At the PBEsol level, the Ge$_\text{Ti}$ defect in γ′-Co$_3$Ti (Ge doping level: 12.5%) shows a density of states within about 0.4 eV of the Fermi level of 1.370 states/eV per atom, a spin polarisation near the Fermi level of -12.96 %, a net spin moment of the cell of 5.043 μB and a largest spin moment on one atom of 0.273 μB. According to PBEsol, the (010) surface of SiGeO4 (Cmmm) (9.2 Å film) has a mean distance to the nearest neighbour of 1.801 Å, a distance between the film's outermost nuclei of 8.434 Å and a shortest distance between two atoms of 1.705 Å. At the PBEsol level, the neutral V$_\text{Y}$ defect in FeYB (No. 129) (calculated in a cell of 24 atoms) shows a mean outward shift of the defect site's first shell of neighbours of 0.006 Å and a largest shift of a host atom of 0.083 Å. At the r2SCAN+rVV10 level, the (100) TaCr$_2$MnO$_8$ surface (No. 65) (thickness t = 9.5 Å) (remark: not the ground state) shows a work function of 5.91 eV. At the PBEsol level, Al$_3$Pt$_3$Zr$_2$Hf (No. 38) (remark: doubtful: the cell and its end members may not have kept one structure) shows an energy of mixing from HfPtAl and ZrPtAl in the P-62m structure of -0.559 meV/atom. At the vdW-DF-cx level, W$_3$NbSe$_6$Te$_2$ (No. 6) shows a density of states within about 0.4 eV of the Fermi level of 0.322 states/eV per atom. According to r2SCAN, a neutral B vacancy in RaCuB2O5 (C2) (27-atom cell) has a net spin moment of the cell of 4 μB and a largest spin moment on one atom of 0.807 μB. According to v2-sregTM, the (110) Ga$_2$In$_3$Te$_5$ surface (No. 139) (thickness t = 12.1 Å) has a work function of 4.50 eV.